Calculated properties

Task: estimate the r2SCAN+rVV10 result for the Y3As2Te(10-10) surface (space group No. 164) (outermost layer Y (out of YAs), subsurface As (out of YAs) and YTe).
Answer: work function 3.0 eV

Q: What does r²SCAN give for the (001) surface of LaY5S6 (space group C2/m) (ending in LaY2 over 3 S)?
A: The work function is 3.5 eV.

Task: estimate the r²SCAN result for the SrAgGa6(001) surface (space group No. 123) (outermost layer Ga, subsurface 2 Ga).
Answer: work function 4.0 eV

Task: estimate the r²SCAN result for the (100) surface of Sc3Pt2Au (space group P4/mmm) (ending in Pt2Au over 3 Sc).
Answer: work function 4.6 eV

Task: estimate the r2SCAN+rVV10 result for the C20H31N8O11V3Zn2(010) surface (space group No. 1) (outermost layer C, subsurface O, 3 H (out of 4 H) and N).
Answer: work function 4.7 eV

Q: What does r²SCAN give for the Ag6CoF12(10-11) surface (space group No. 148) (outermost layer 2 F, subsurface Ag)?
A: The work function is 6.3 eV.

Task: estimate the r²SCAN result for the UCoAs2(101) surface (space group No. 129) (outermost layer As, subsurface CoAs).
Answer: work function 4.6 eV

Task: estimate the r²SCAN result for the Ca6Ag16N(211) surface (space group No. 229) (outermost layer half a layer of Ca2Ag2, subsurface 2 Ag).
Answer: work function 3.1 eV

Task: estimate the r²SCAN result for the Cu3AsSe2S2(100) surface (space group No. 5) (outermost layer half a layer of Cu, subsurface SeS).
Answer: work function 4.9 eV

Q: What does r²SCAN give for the (111) surface of GaSi64 (space group P-43m) (ending in 16 Si over 15 Si)?
A: The work function is 4.8 eV.

Task: estimate the r²SCAN result for the MgHfRhIn(100) surface (space group No. 99) (outermost layer half a layer of MgHf, subsurface RhIn).
Answer: work function 3.5 eV

Q: What does r²SCAN give for the CoPd2Pt2(103) surface (space group No. 139) (outermost layer Pd, subsurface Pt)?
A: The work function is 5.0 eV.

Task: estimate the r²SCAN result for the zeta-Fe2N-type divanadium carbide(010) surface (outermost layer V2C, subsurface V2C).
Answer: work function 3.7 eV

Q: What does r²SCAN give for the La6Sn2Si(011) surface (space group No. 38) (outermost layer Sn, subsurface La)?
A: The work function is 3.3 eV.

Q: What does r²SCAN give for the Co7NiSi16(100) surface (space group No. 225) (outermost layer half a layer of Co, subsurface 8 Si)?
A: The work function is 4.2 eV.

Task: estimate the r²SCAN result for the Ba3Zn4Si2(20-1) surface (space group No. 12) (outermost layer Zn, subsurface Ba).
Answer: work function 3.1 eV

Q: What does r²SCAN give for the CaRhIn4(100) surface (space group No. 51) (outermost layer half a layer of In, subsurface In and CaRhIn)?
A: The work function is 4.2 eV.

Task: estimate the r²SCAN result for the SrNi2Sb2(001) surface (space group No. 139) (outermost layer half a layer of Sr, subsurface Sb).
Answer: work function 2.4 eV

Q: What does r²SCAN give for the CdMo6S8(01-12) surface (space group No. 148) (outermost layer S, subsurface S and Mo)?
A: The work function is 5.4 eV.

Q: What does r²SCAN give for the (001) surface of Mn2CoGe (space group Imm2) (ending in MnGe over MnCo)?
A: The work function is 4.0 eV.

Q: What does r²SCAN give for the (001) surface of PdGa5 (space group I4/mcm) (ending in 2 Ga over Pd)?
A: The work function is 4.3 eV.

Task: estimate the r2SCAN+rVV10 result for the Bi10Te3(0001) surface (space group No. 166) (outermost layer Te, subsurface Bi).
Answer: work function 4.5 eV

Q: What does r²SCAN give for the La2Pd2In(110) surface (space group No. 127) (outermost layer La, subsurface 2 In)?
A: The work function is 3.0 eV.

Task: estimate the r²SCAN result for the FeCoB(010) surface (space group No. 69) (outermost layer 2 Co, subsurface Fe).
Answer: work function 4.9 eV

Task: estimate the r²SCAN result for the niobium monosulfide(0001) surface (space group No. 187) (outermost layer S, subsurface Nb).
Answer: work function 5.7 eV

Task: estimate the r²SCAN result for the La2CuAl7(112) surface (space group No. 99) (outermost layer CuAl, subsurface La2Al4).
Answer: work function 3.9 eV

Task: estimate the r2SCAN+rVV10 result for the BaAgAuBi2(010) surface (space group No. 11) (outermost layer BaAgAuBi2, subsurface BaAgAuBi2).
Answer: work function 3.9 eV

Task: estimate the r²SCAN result for the ZrCuSiAs(001) surface (space group No. 129) (outermost layer As, subsurface Zr).
Answer: work function 5.2 eV

Task: estimate the r2SCAN+rVV10 result for the Ag2ZnSnTe2S2(001) surface (space group No. 42) (outermost layer half a layer of Ag, subsurface 2 S).
Answer: work function 4.8 eV

Task: estimate the r²SCAN result for the W2NiP3(100) surface (space group No. 12) (outermost layer half a layer of P, subsurface 2 Ni).
Answer: work function 5.1 eV

Q: What does r²SCAN give for the YGe2(110) surface (space group No. 63) (outermost layer Ge, subsurface Ge and Y)?
A: The work function is 4.2 eV.

Task: estimate the r²SCAN result for the Ti6Sn2N(10-10) surface (space group No. 164) (outermost layer TiSn, subsurface 2 Ti).
Answer: work function 4.2 eV